DFT results

Task: estimate the r2SCAN meta-GGA result for MnRhPdAs [P4/nmm, #129].
Answer: net spin moment 1.07 Bohr magnetons per atom

Q: What does r2SCAN meta-GGA give for VCr [Cmmm]?
A: The incompressibility is 108 GPa.

Q: What does r2SCAN meta-GGA give for K2AgIO6 [Cmmm, #65]?
A: The mean atomic volume is 14.5 Å³/atom.

Q: What does r2SCAN meta-GGA give for Hf4Mn5Fe3 [Amm2, #38]?
A: The E_form is -0.18 eV atom⁻¹.

Task: estimate the r2SCAN meta-GGA result for Ca3Ir4Ge4 [I-43m].
Answer: E_form -0.75 eV atom⁻¹

Q: What does r2SCAN+U give for CuCrO(AsO4) [C2/c]?
A: The spin polarisation of the current along its most favourable direction is 0.0 %, the maximal altermagnetic spin-splitting energy is 0.00 eV, the average altermagnetic spin splitting is 0.000 eV and the energy of the lowest non-altermagnetic order relative to the lowest altermagnetic order is -4.0 meV per magnetic atom.

Q: What does r2SCAN+rVV10 give for Rb9Mn2Se4Br5 [I4/mmm, #139]?
A: The mean atomic volume is 37.5 Å³/atom.

Q: What does r2SCAN meta-GGA give for YPS [P21/m, #11]?
A: The mean atomic volume is 20.0 Å³/atom.

Q: What does r2SCAN meta-GGA give for PtF3 [R-3]?
A: The D_calc is 7.83 g cm⁻³, the energy above the lowest-energy combination of other phases is 26 meV per atom and the cohesive energy per atom is 3.40 eV atom⁻¹.

Task: estimate the DFT (PBE) result for perovskite SmTaON2 (remark: 4f moments left out).
Answer: net spin moment 0.00 Bohr magnetons per atom

Q: What does r2SCAN+U give for Rb4Mn3F11 [Cmmm]?
A: The net spin moment is 0.00 Bohr magnetons per atom.

Q: What does r2SCAN meta-GGA give for YAlO3 [Imma, #74]?
A: The D_calc is 5.38 g cm⁻³ and the cohesive energy per atom is 6.86 eV atom⁻¹.
In the lab, YAlO3 (perovskite, Pnma) shows a density of 5.35 g/cm³ (from unit-cell volume).